Simulation summary

Within AM05, Si incorporated on the P sublattice (site 1 of 5) in trigonal Ga3Al3P5As in P3m1 (20% Si substitution) is found to have a theoretical gap between filled and empty levels of 0.000 eV.